DFT results

r²SCAN predicts that a Zn atom (bonded to 4 O; 3.86 Å from the defect) at an O vacancy holding two H (charge +2; as one H on metal and a hydroxyl; the missing O was bonded to 1 In and 3 Zn; nearest metals Zn at 2.0 Å, Zn at 2.3 Å, Zn at 2.4 Å, In at 2.4 Å and Zn at 3.2 Å) in In-Zn-O in the amorphous phase (In:Zn at. ratio 1:3) (remark: not checked against measurements; a learned potential made the glass; without the cell's charged background, about 0.2 eV higher per unit of positive charge; with the core hole its sign may differ) has a ΔE_B(Zn 1s, initial state) with respect to the pristine-film Zn average of -0.01 eV and a ΔE_B(Zn 1s, initial state) with respect to the same site in the defect-free cell of 0.22 eV.
r²SCAN gives a Zn atom (bonded to 5 O; 2.57 Å from the defect) at interstitial H (charge -1; as a hydroxyl; nearest metals Zn at 2.4 Å, Zn at 2.6 Å, In at 2.8 Å, Zn at 3.2 Å and In at 3.3 Å) in amorphous InGaZnO4 of low density (5.53 g/cm³) (remark: not checked against measurements; a learned potential made the glass; metals trap two of the electrons, and in HSE06 such forms are almost never as stable as charge +1; without the cell's charged background, about 0.2 eV higher per unit of positive charge; with the core hole its sign may differ) a ΔE_B(Zn 1s, initial state) with respect to the pristine-film Zn average of -0.36 eV and a ΔE_B(Zn 1s, initial state) with respect to the same site in the defect-free cell of -0.12 eV.
r²SCAN predicts that a Zn atom (bonded to 5 O; 2.50 Å from the defect) at interstitial H (charge -1; as a hydroxyl; nearest metals Zn at 2.4 Å, Zn at 2.5 Å, In at 2.7 Å, Zn at 2.8 Å and Zn at 3.3 Å) in a-In–Ga–Zn–O with cation ratio In:Ga:Zn = 1:1:2 (remark: not checked against measurements; a learned potential made the glass; metals trap two of the electrons, and in HSE06 such forms are almost never as stable as charge +1; includes a lasting rearrangement of the glass; without the cell's charged background, about 0.2 eV higher per unit of positive charge; with the core hole its sign may differ) has a ΔE_B(Zn 1s, initial state) with respect to the pristine-film Zn average of 0.21 eV and a ΔE_B(Zn 1s, initial state) with respect to the same site in the defect-free cell of 0.17 eV.
r²SCAN predicts that a Zn atom (bonded to 4 O; 3.59 Å from the defect) at an O vacancy (charge 0; the missing O was bonded to 2 In, 1 Ga and 1 Zn; nearest metals In at 1.6 Å, In at 2.0 Å, Zn at 2.5 Å, Ga at 2.8 Å and Zn at 3.6 Å) in amorphous In-Ga-Zn oxide (In:Ga:Zn = 5:1:3) (remark: not checked against measurements; a learned potential made the glass; with the core hole its sign may differ) has a ΔE_B(Zn 1s, initial state) with respect to the pristine-film Zn average of 0.16 eV and a ΔE_B(Zn 1s, initial state) with respect to the same site in the defect-free cell of 0.07 eV.
r²SCAN predicts that a Zn atom (bonded to 4 O; 2.65 Å from the defect) at interstitial H (charge -1; as a hydroxyl; nearest metals Ga at 2.5 Å, Zn at 2.7 Å, In at 2.8 Å, Ga at 3.4 Å and Zn at 3.6 Å) in a-In–Ga–Zn–O with cation ratio In:Ga:Zn = 1:1:4 (remark: not checked against measurements; a learned potential made the glass; metals trap two of the electrons, and in HSE06 such forms are almost never as stable as charge +1; includes a lasting rearrangement of the glass; without the cell's charged background, about 0.2 eV higher per unit of positive charge; with the core hole its sign may differ) has a ΔE_B(Zn 1s, initial state) with respect to the pristine-film Zn average of 0.36 eV and a ΔE_B(Zn 1s, initial state) with respect to the same site in the defect-free cell of 0.55 eV.
r²SCAN predicts that a Zn atom (bonded to 5 O; to 4 O without the defect; 3.00 Å from the defect) at an O vacancy (charge 0; the missing O was bonded to 2 Ga and 1 Zn; nearest metals Ga at 1.3 Å, Ga at 1.3 Å, Zn at 3.0 Å, Zn at 3.0 Å and Zn at 3.5 Å) in a-In–Ga–Zn–O with cation ratio In:Ga:Zn = 1:3:6 (remark: not checked against measurements; a learned potential made the glass; includes a lasting rearrangement of the glass; with the core hole its sign may differ) has a ΔE_B(Zn 1s, initial state) with respect to the pristine-film Zn average of 0.39 eV and a ΔE_B(Zn 1s, initial state) with respect to the same site in the defect-free cell of 0.36 eV.
r²SCAN gives a Zn atom (bonded to 4 O; 3.79 Å from the defect) at interstitial H (charge -1; as a hydroxyl; nearest metals Zn at 2.3 Å, Zn at 2.3 Å, In at 2.5 Å, Zn at 2.6 Å and Zn at 2.6 Å) in In-Zn-O in the amorphous phase (In:Zn at. ratio 1:5) (remark: not checked against measurements; a learned potential made the glass; it may ionize in a larger cell; metals trap two of the electrons, and in HSE06 such forms are almost never as stable as charge +1; includes a lasting rearrangement of the glass; without the cell's charged background, about 0.2 eV higher per unit of positive charge; with the core hole its sign may differ) a ΔE_B(Zn 1s, initial state) with respect to the pristine-film Zn average of -0.32 eV and a ΔE_B(Zn 1s, initial state) with respect to the same site in the defect-free cell of -0.05 eV.
r²SCAN predicts that a Zn atom (bonded to 4 O; 3.42 Å from the defect) at interstitial H (charge +1; as a hydroxyl; nearest metals Ga at 2.5 Å, Zn at 2.6 Å, In at 2.7 Å, Zn at 2.8 Å and In at 3.0 Å) in a-In–Ga–Zn–O with cation ratio In:Ga:Zn = 2:1:1 (remark: not checked against measurements; a learned potential made the glass; includes a lasting rearrangement of the glass; without the cell's charged background, about 0.2 eV higher per unit of positive charge; with the core hole its sign may differ) has a ΔE_B(Zn 1s, initial state) with respect to the pristine-film Zn average of 0.24 eV and a ΔE_B(Zn 1s, initial state) with respect to the same site in the defect-free cell of 0.13 eV.
r²SCAN predicts that a Zn atom (bonded to 4 O; to 5 O without the defect; 2.52 Å from the defect) at interstitial H (charge +1; as a hydroxyl; nearest metals In at 2.5 Å, Zn at 2.5 Å, Zn at 2.5 Å, Ga at 2.7 Å and Ga at 3.0 Å) in amorphous In-Ga-Zn oxide (In:Ga:Zn = 3:1:2) (remark: not checked against measurements; a learned potential made the glass; without the cell's charged background, about 0.2 eV higher per unit of positive charge; with the core hole its sign may differ) has a ΔE_B(Zn 1s, initial state) with respect to the pristine-film Zn average of -0.07 eV and a ΔE_B(Zn 1s, initial state) with respect to the same site in the defect-free cell of 0.06 eV.
r²SCAN predicts that a Zn atom (bonded to 4 O; 2.52 Å from the defect) at interstitial H (charge -1; as a hydroxyl; nearest metals Zn at 2.5 Å, In at 2.6 Å, In at 2.7 Å, Zn at 2.8 Å and In at 2.8 Å) in In-Zn-O in the amorphous phase (In:Zn at. ratio 1:1) (remark: not checked against measurements; a learned potential made the glass; it may ionize in a larger cell; metals trap two of the electrons, and in HSE06 such forms are almost never as stable as charge +1; includes a lasting rearrangement of the glass; without the cell's charged background, about 0.2 eV higher per unit of positive charge; with the core hole its sign may differ) has a ΔE_B(Zn 1s, initial state) with respect to the pristine-film Zn average of 0.28 eV and a ΔE_B(Zn 1s, initial state) with respect to the same site in the defect-free cell of -0.05 eV.
r²SCAN predicts that a Zn atom (bonded to 4 O; 2.65 Å from the defect) at interstitial H (charge -1; as a hydroxyl; nearest metals Ga at 2.4 Å, Zn at 2.6 Å, In at 2.7 Å, Ga at 2.8 Å and In at 2.9 Å) in a-In–Ga–Zn–O with cation ratio In:Ga:Zn = 3:2:1 (remark: not checked against measurements; a learned potential made the glass; it may ionize in a larger cell; metals trap two of the electrons, and in HSE06 such forms are almost never as stable as charge +1; without the cell's charged background, about 0.2 eV higher per unit of positive charge; with the core hole its sign may differ) has a ΔE_B(Zn 1s, initial state) with respect to the pristine-film Zn average of 0.06 eV and a ΔE_B(Zn 1s, initial state) with respect to the same site in the defect-free cell of 0.36 eV.
r²SCAN gives a Zn atom (bonded to 5 O; 3.64 Å from the defect) at an O vacancy holding two H (charge +2; as one H on metal and a hydroxyl; the missing O was bonded to 4 In; nearest metals In at 2.1 Å, In at 2.3 Å, In at 2.6 Å, In at 2.6 Å and In at 3.3 Å) in a-In–Ga–Zn–O with cation ratio In:Ga:Zn = 4:2:3 (remark: not checked against measurements; a learned potential made the glass; without the cell's charged background, about 0.2 eV higher per unit of positive charge; with the core hole its sign may differ) a ΔE_B(Zn 1s, initial state) with respect to the pristine-film Zn average of -0.38 eV and a ΔE_B(Zn 1s, initial state) with respect to the same site in the defect-free cell of -0.01 eV.